TiCl2I in Cmcm by HSE06+D3(BJ) (remark: doubtful: the cell's symmetry or starting geometry may have kept it from a lower structure) -> computed energy band gap 0.00 eV
Cs2TeCl4Br2 in I4/mmm, (100) surface, 15.1 Å film by HISS -> computed energy band gap 3.46 eV
Ni$_2$GaGe$_2$ in Pmmn by HSE06 hybrid DFT -> computed energy band gap 0.00 eV
Si$_4$Ge$_3$Sn in Cm by HSE06 hybrid DFT -> computed energy band gap 0.40 eV
LuSc$_3$CS$_3$ in Amm2 by TM -> computed energy band gap 0.00 eV
MgLaCuGa$_2$ in I-4m2, (100) face, t$_{film}$ = 6.4 Å by HSE06 hybrid DFT -> computed energy band gap 0.00 eV
LaYAgAl in F-43m, (110) face, t$_{film}$ = 7.8 Å by r2SCAN meta-GGA -> computed energy band gap 0.00 eV
MnCoNi2 in I4/mmm by N12 -> computed energy band gap 0.00 eV
Sc$_5$IrZn$_4$ in P4/mmm, (101) face, t$_{film}$ = 12.8 Å by BLYP -> computed energy band gap 0.00 eV
IrAsTe in P2$_1$3, (001) face, t$_{film}$ = 6.2 Å by r2SCAN meta-GGA -> computed energy band gap 0.53 eV
Zr$_2$ZnC in Cmcm, (001) face, t$_{film}$ = 6.8 Å by BEEF-vdW -> computed energy band gap 0.00 eV
ZrMnPt$_2$ in I4/mmm, (100) face, t$_{film}$ = 6.0 Å by r2SCAN meta-GGA -> computed energy band gap 0.00 eV
LaCeCuO$_4$ in Cmcm by DFT (PBEsol) -> computed energy band gap 0.00 eV
Ti5Ru6Al in Immm by HSE12s -> computed energy band gap 0.00 eV
cotunnite-type MnF2 in Pnma by HSEsol (remark: not the ground state) -> computed energy band gap 4.34 eV [expt.: MnF2 (rutile, P42/mnm): band gap = 9.0 eV]
Nb8Pt in I4/mmm, (110) surface, 13.7 Å film by DFT (PBEsol) -> computed energy band gap 0.00 eV
V8Mo in I4/mmm, (101) surface, 5.6 Å film by r2SCAN+SOC -> computed energy band gap 0.00 eV
CrTi$_2$NbN$_4$ in P2/m by r2SCAN meta-GGA -> computed energy band gap 0.00 eV
Li3PSe4 in I-42m by DFT (PBEsol) -> computed energy band gap 1.84 eV
Mn2GaB2 in Cmmm by r2SCAN meta-GGA -> computed energy band gap 0.00 eV
KNa$_2$P in Pmmn, (010) face, t$_{film}$ = 6.4 Å by r2SCAN+D3(BJ) -> computed energy band gap 0.74 eV
Co$_2$Fe$_2$PdPtNi$_2$ in P2/m by BEEF-vdW -> computed energy band gap 0.00 eV
CuNbO$_3$ in P-1, (010) face, t$_{film}$ = 4.5 Å by HISS -> computed energy band gap 2.92 eV [expt.: bulk CuNbO3 (monoclinic, C2/m): band gap = 2.0 eV]
Cs$_4$RuO$_4$ in C2/m, (010) face, t$_{film}$ = 6.6 Å by HSE06 hybrid DFT -> computed energy band gap 1.06 eV